First-principles data

When P substituting for vanadium in ilmenite-type CuVO3 [#148] (1 of 8 replaced) is calculated with hybrid DFT (HSE06), the calculated largest spacing between adjacent energy levels near the Fermi level is 1.564 eV and the calculated highest occupied to lowest unoccupied eigenvalue gap is 1.564 eV.
We ran hybrid DFT (HSE06) on a neutral Li monovacancy (site 2 of 3) in triclinic Li3VOF5 [#1] (simulation box of 30 atoms) and found that its calculated largest spacing between adjacent energy levels near the Fermi level is 1.938 eV, its calculated highest occupied to lowest unoccupied eigenvalue gap is 0.096 eV, its total spin magnetic moment of the cell is 2 μ_B and its maximum local spin moment is 0.802 μ_B.
When P substituting for C in tetragonal PtZnC4N4 [#132] (1 of 16 replaced) is calculated with hybrid DFT (HSE06), the calculated largest spacing between adjacent energy levels near the Fermi level is 3.297 eV, the calculated highest occupied to lowest unoccupied eigenvalue gap is 1.459 eV, the total spin magnetic moment of the cell is 1 μ_B and the maximum local spin moment is 0.204 μ_B.
When P substituting for S (site 1 of 4) in AuAsS4 [P-1] (1 in 24) is calculated with HSE06+D3(BJ), the calculated largest spacing between adjacent energy levels near the Fermi level is 0.782 eV and the calculated highest occupied to lowest unoccupied eigenvalue gap is 0.000 eV.